[rev-vdW-DF2] reaction Ru(acac)(CO)* → Ru(acac)* + CO* on Ru(0001), acac: acetylacetonate: Ru-C distance in the transition state (breaking bond) = 2.34 Å, magnitude of the transition state's imaginary frequency (rigid slab) = 90 cm-1, net Bader charge on the adsorbate in the transition state = -0.55 e, zero-point correction to the forward barrier = -0.07 eV
[rev-vdW-DF2] reaction Ru(acac)(CO)* → Ru(acac)* + CO* on Al-terminated RuAl(100), acac: acetylacetonate (remark: the saddle has no imaginary mode on a rigid slab; the barrier may be too low, as DFT didn't follow the whole path): Ru-C distance in the transition state (breaking bond) = 3.38 Å, net Bader charge on the adsorbate in the transition state = -4.34 e, zero-point correction to the forward barrier = -0.05 eV
[rev-vdW-DF2] reaction Ru(CH2C(CH)CH2)* → Ru* + CH2C(CH)CH2* on Ru/Si-terminated CsCl-type RuSi(110): Ru-C distance in the transition state (breaking bond) = 2.47 Å, magnitude of the transition state's imaginary frequency (rigid slab) = 135 cm-1, net Bader charge on the adsorbate in the transition state = -2.00 e, zero-point correction to the forward barrier = -0.06 eV